Compound; System; Functional; Remark; C 1s core-level binding energy shift relative to interstitial C in charge state +4 [eV]
monoclinic hafnium dioxide; carbon–calcium defect pair (CO–CaHf), charge +2, on the O site with 3 Hf at 2.04 to 2.14 Å, atom: C with 2 O at 1.30 to 1.34 Å, 3 Hf at 2.45 to 2.78 Å and 1 Ca at 2.52 Å, part of the defect; PBEsol ΔSCF on r²SCAN geometries; "such values missed their lab check; less sure, as charge may have moved towards the hole"; -3.43